α-cristobalite SiO2(101) with single silanols (one OH per surface Si) at 4.9 per nm², reaction O-Hf(NEtMe)3* + AcOH → O-Hf(NEtMe)2(OAc)* + HNEtMe (co-reactant's ligand exchange; following O-H* + Hf(NEtMe)4 → O-Hf(NEtMe)3* + HNEtMe; the grafted Hf is bonded to one O and one OH of the surface), lateral cell area of 1.63 nm² by RPBE//r²SCAN+rVV10 (remark: not checked against measurements) => precursor-state adsorption energy before reaction (negative = bound) -0.21 eV, reaction energy from separated reactants to separated products, best site found -1.38 eV
isolated Ru adatom on Cu(100) with 25% Ni in the top layer by transition-state theory on PBEsol with r²SCAN+rVV10's prefactor (remark: not checked against measurements; the added element's arrangement is assumed; the prefactor is assumed, and may be tenfold off) => atomic exchange rate per path, adatom with surface atom, at 25 °C 9.9 s⁻¹, atomic exchange rate per path, adatom with surface atom, at 100 °C 2200 s⁻¹, atomic exchange rate per path, adatom with surface atom, at 250 °C 1e+06 s⁻¹, atomic exchange rate per path, adatom with surface atom, at 400 °C 3e+07 s⁻¹
glassy InGaZnO4, O atom (neighbours Ga at 1.84 Å (which has 4 O), Zn at 1.89 Å (2 O), Zn at 1.98 Å (4 O); 3.25 Å from the defect) at an O vacancy holding one H (charge +1; as H on metal; the missing O was bonded to 1 Ga and 2 Zn; nearest metals Zn at 1.8 Å, Zn at 2.6 Å, Ga at 3.5 Å, Zn at 3.6 Å and Zn at 3.6 Å) by DFT-r2SCAN (remark: such values missed their lab check; a learned potential made the glass; includes a lasting rearrangement of the glass) => ¹⁷O quadrupole coupling C_Q (eQV_zz/h) 3.64 MHz, electric field gradient asymmetry parameter 0.65
bilayer 3R-MoSe2 with stacking sequence AbA-BcB from bottom to top, under 4 GPa of vertical compressive stress, atomic planes lettered upward, capitals mark anions by HSE06 on r²SCAN+rVV10 geometries (remark: not checked against measurements) => energy separation of the two uppermost valence bands at the K point 108 meV, atom-averaged electrostatic potential of the upper layer minus that of the lower layer -90.5 mV
gas-phase protolysis WOCl4 + (CH3)2NNH2 → WO(CH3N(CH3)NH)Cl3 + HCl by r²SCAN-D4//ωB97X-D3(BJ) (remark: the same calculation in ωB97M-V missed its lab check on activation energies; the saddle lies below the separated products) => ΔH‡(298 K) relative to separated reactants on the singlet surface -33.7 kJ mol⁻¹
monoclinic ZrO2, Cu atom occupying a Zr lattice site (Cu_Zr), charge 0, spin 1/2, about C1 symmetry, nucleus: Zr with 7 O at 2.05 to 2.28 Å, 2.11 Å from the atom with the most spin by DD-PBE0 on HSE06 geometries (remark: hardly checked against measurements for such a metal; the isotropic part lacks core polarization) => ⁹¹Zr anisotropic hyperfine coupling constant b (A∥ = a + 2b) 0.54 MHz
monoclinic HfO2 [P21/c], Ru on Hf's site, in its lowest form at each charge by DFT-r2SCAN (remark: the supercell may bias an open shell's anisotropy; not checked against measurements) => formation energy sensitivity to equibiaxial tensile strain in the (001) plane for the defect with charge 0, ∂E_form/∂ε 92 meV/%, dE_f/dε (uniaxial stress ∥ [100], tensile ε > 0, q = 0) 8 meV/%
W_2 on ML 1T-PtSe2, lowest-energy structure found, unreacted with the surface by HSE06+D3(BJ)//r²SCAN+rVV10 (remark: the same calculation in r2SCAN+rVV10 missed its lab check; includes a reaction with the surface; rests on an intact structure that is metastable against reacting with the surface; the flat form isn't level) => cluster binding energy per atom vs. separated adatoms on the surface (positive = bound) -2.93 eV, binding energy of one atom to the rest of the adsorbed cluster, relative to an isolated adatom (positive if bound) -5.87 eV
reaction SiCl3N(CH3)2* → N(CH3)2* + SiCl3* on Ni-terminated δ-Ni2Si(100) (axes b < a < c) by RPBE//rev-vdW-DF2 (remark: DFT didn't follow the whole path) => activation barrier relative to the adsorbed reactant 1.07 eV, E_TS relative to the gas-phase reactant 1.11 eV
bare TiN(100) surface, (1-ethyl-1,4-cyclohexadiene)(ethylbenzene)ruthenium adsorbed on a full inhibitor layer of aniline (bound by aniline → C6H6N* + ½ H2; 4.5 per nm²), slab cell with a surface area of 1.78 nm² by optB88-vdW//r²SCAN+rVV10 (remark: not checked against measurements; its electronic state is in doubt) => energy change on adsorption of the intact molecule (negative if bound) -0.77 eV
a single Co adatom on Ru(0001) with Si in a quarter of its top layer by transition-state theory on PBEsol (remark: not checked against measurements; the added element's arrangement is assumed) => jump rate per path along the easiest diffusion direction at 25 °C 2400 s⁻¹, jump rate per path along the easiest diffusion direction at 100 °C 180000 s⁻¹, jump rate per path along the easiest diffusion direction at 250 °C 2.4e+07 s⁻¹, jump rate per path along the easiest diffusion direction at 400 °C 3.7e+08 s⁻¹
pair of neutral Ne and Pb atoms in vacuum, sign convention: + for a positive Pb end, state: lowest found by scalar-relativistic r²SCAN => permanent dipole moment (PDM) at R = 0.25 Å -4.79 D, permanent dipole moment (PDM) at R = 0.3 Å -4.74 D, permanent dipole moment (PDM) at R = 0.35 Å -1.50 D, permanent dipole moment (PDM) at R = 0.4 Å -1.56 D, permanent dipole moment (PDM) at R = 0.45 Å -0.45 D, permanent dipole moment (PDM) at R = 0.5 Å 0.87 D
CoSi2(111) without adsorbates, its outer trilayer consisting of one Co plane between two Si planes, reacted acetic acid (split into C2H3O (on Co and Si) and OH (on Si)), at a coverage of 0.91/nm² by r²SCAN on r²SCAN+rVV10 geometries (remark: other products may be lower) => Φ (with adsorbate) 4.74 eV
Ru2Si [No. 62], Si vacancy (V_Si) by PBEsol + dilute-defect thermodynamics (remark: the same calculation in r2SCAN missed its lab check on diffusion in compounds) => apparent defect formation energy at 300 °C, stoichiometric composition 2.93 eV, E_f^eff (300 °C, 0.2 at.% excess Ru) 2.24 eV, E_f^eff (300 °C, 0.2 at.% excess Si) 3.62 eV
the gas-phase dissociative electron attachment e⁻ + IrCl3(NH2) → IrCl2(NH2) + Cl⁻ by ωB97M-V//ωB97X-D3(BJ) (remark: not checked against measurements) => thermodynamic threshold (T = 0 K) -1.25 eV
one Mg atom on free-standing monolayer GaS with one S vacancy in the upper face by rev-vdW-DF2 on r²SCAN+rVV10 geometries (remark: the same calculation in r2SCAN+rVV10 missed its lab check) => transition-state energy for penetration relative to the free atom 0.71 eV, relative energy of the pass-through transition state (zero: adatom on pristine sheet) 0.88 eV
(Ga, V) co-doped rutile TiO2 with 1 Ga and 1 V on Ti sites in 8 formula units, stress-free P1 cell, most stable atomic arrangement found, axes from the ideal rutile unit cell (a ≤ b) by DFT-PBEsol (remark: not checked against measurements) => unit-cell dimension a 4.600 Å, lattice parameter b 4.601 Å, unit cell parameter c 2.933 Å, V/f.u. 31.04 Å3, max. cell-angle deviation from 90° 0.8 deg
α-PbO2-type TiO2 supercell (8 formula units) containing 4 Te on the Ti sublattice, 1 SQS cell, stress = 0 by DFT-PBEsol (remark: the same calculation in r2SCAN+rVV10 missed its lab check; functionals give different forms of the rutile cell; functionals give different forms of the α-PbO2-type cell; these methods wrongly put other TiO2 phases below rutile; the α-PbO2-type cell's phonons weren't tested) => ΔE_tot w.r.t. the rutile-type phase -101.6 meV per formula unit
the gas-phase reaction SnCl2(OiPr)2 → SnCl2(OiPr) + OiPr by ωB97M(2)//PBE0-D3(BJ) (remark: not checked against measurements) => BDE at 298 K 322.7 kJ mol⁻¹
amorphous Si2N2O surface with 1.7 NH2/nm², 3.4 OH/nm² and 3.4 NH/nm², etch step (*O)SiF3 + HF(g) → *OH + SiF4(g) (HF breaking the last Si-O back bond; once the site has reacted with 2 HF; the site also has a dative bond to *NH2), at the Si that starts bonded to F at 1.64, F at 1.64, F at 1.67, N at 1.75 and O at 1.77 Å, whose 1.77 Å bond breaks, 1.18 nm² cell by HSE06-D3(BJ)//r²SCAN+rVV10 (remark: r2SCAN+rVV10 missed its lab check on barriers; a higher saddle may lie on the way; its edge-sharing tetrahedra may be unusually reactive; one patch of a glass that a learned potential made; one site of one small amorphous model; the reference surface relaxed to a lower form; the saddle covers only a later part of the step; the surface is metastable, as it has a lower form) => activation barrier relative to the adsorbed reactants 1.88 eV, E_TS (relative to separated reactants) 1.21 eV
aqueous cleavage of the Ge-Ge bond of GeH3-GeH3 (a cluster model of germanium) by F⁻, 3 more waters included explicitly, 1 mol dm⁻³ etchant, proceeds directly with no adduct by r²SCAN-D4/SMD//B3LYP-D4 (remark: this method missed its lab check) => free energy of the pre-reaction complex with respect to the isolated reactants at 25 °C 31.0 kJ mol⁻¹, Gibbs energy of the first intermediate relative to the separated reactants (with the bond broken and a new group on the center, 25 °C) 133.4 kJ/mol, Gibbs free energy change at 25 °C from the separated reactants to the second intermediate, with the bond broken and a new group bonded to the central atom 133.2 kJ mol⁻¹, TS3 free energy referenced to the free reactants (H transfer, 25 °C) 139.5 kJ mol⁻¹, ΔG(separated reactants → product complex) at 25 °C 60.5 kJ mol⁻¹
the gas-phase dissociation AsCl2(SH)⁺ → AsCl2⁺ + SH by ωB97M-V//ωB97X-D3(BJ) (remark: not checked against measurements) => ΔE of dissociation at 0 K 1.36 eV
K adatom on freestanding monolayer 1T-HfS2 by rev-vdW-DF2 => ground-state charge for electron chemical potential at midgap 1 e
borophosphosilicate glass with three B and two P to 14 Si (modelled as Si28B6P4O75), reaction B-O + H2 → B-H + H-O of one molecule with one B-O bond, at one 1.37 Å bond picked for a low transition state, with the attacked B bonded to 3 O, and the leaving O to 1 B and 1 Si at an angle of 129° to the bond by PBE0-D3(BJ) on r²SCAN+rVV10 geometries (remark: the same calculation in r2SCAN+rVV10 missed its lab check on reaction energies; the glass is a bond-switching model) => ΔE_rxn (vs. free molecule + empty glass, negative = favourable) 0.38 eV
hydrogen-terminated silicon (110) surface with one H atom on each topmost Si, (tert-butyl)phosphine adsorbed, surface cell area 1.25 nm², p = 10 Pa by transition-state theory on HSE06-D3(BJ)//r²SCAN+rVV10 (remark: not checked against measurements) => base-10 logarithm of the equilibrium fractional coverage of the intact adsorbate at 250 °C, without reactions -8.8
amorphous mixed oxide of indium, gallium and zinc in the atomic proportions 5:1:6, In atom (bonded to 5 O; 2.16 Å from the defect) at an O vacancy holding one H (charge -1; as H on metal; the missing O was bonded to 3 In; nearest metals In at 1.9 Å, In at 2.2 Å, In at 2.4 Å, In at 2.5 Å and Ga at 3.6 Å) by DFT-r2SCAN (remark: not checked against measurements; a learned potential made the glass; it may ionize in a larger cell; metals trap two of the electrons, and in HSE06 such forms are almost never as stable as charge +1; includes a lasting rearrangement of the glass; without the cell's charged background, about 0.2 eV higher per unit of positive charge; with the core hole its sign may differ) => initial-state In 1s core-level shift (CLS) from the mean In binding energy in the defect-free film 0.10 eV, change in the atom's initial-state In 1s binding energy on introducing the defect 0.06 eV
an intermediate of the gas-phase ligand exchange InF3 + AlCl3 → InClF2 + AlCl2F, singlet, with both the old and the new bonds by ωB97M-V//ωB97X-D3(BJ) (remark: not checked against measurements) => enthalpy relative to the separated reactants at 298 K -209.2 kJ mol⁻¹
gas-phase reaction Ni(dmap)2 → NiH(dmap) + CH3N(CH3)CH2C(CH3)O, dmap: 1-dimethylamino-2-propoxide by PBE0-D3(BJ)//ωB97M-V (remark: the same calculation in ωB97M-V missed its lab check on main-group barriers; the saddle lies below the separated products; a ground state's spin is unsure; the products need a change of spin) => activation enthalpy ΔH‡ at 298 K, one step 153.1 kJ mol⁻¹
Mo(110) with 3.6 Cl/nm² on the terrace, etch step *MoOCl2 + *Cl → MoOCl3(g) (the Mo is an adatom, and takes Cl from the terrace), A = 1.12 nm² per surface cell by r²SCAN+rVV10 (remark: not checked against measurements; a higher saddle may lie on the way; the product is barely a minimum; the saddle may be that of another motion) => energy barrier of the back reaction from the adsorbed products 0.02 eV
polar orthorhombic Hf0.5Zr0.5O2 (space group Pca2_1) with 6.25% of the cations replaced by Sc and 3.12% of the anions replaced by F, zero stress, one Hf15Zr15Sc2O62F2 special quasirandom structure (SQS) by DFT (LDA) (remark: not checked against measurements) => a-axis length 5.193 Å, lattice constant b 4.994 Å, c lattice parameter 5.018 Å
bare W(110), acetone adsorbed, 1.13 nm² cell, gas at 10 Pa by transition-state theory on rev-vdW-DF2//r²SCAN+rVV10 (remark: this method missed its lab check on desorption; the adsorbed molecule has a nearly broken bond) => base-10 logarithm of the equilibrium fractional coverage of the intact adsorbate at 250 °C, without reactions 0.0
Cl substituting for Mo at the coincidence interface of tetragonal MoSi2(110) with N-terminated wurtzite AlN(000-1), solute on an Mo site 1.3 Å from the interface, one per 0.71 nm², 4:9 cell match, 0.1° rotation, AlN strain -2.8% and -3.1% by DFT-r2SCAN (remark: not checked against measurements; an idealized interface, with no sites tried inside the AlN) => solute binding energy relative to a substitutional site in bulk MoSi2, negative if bound -4.51 eV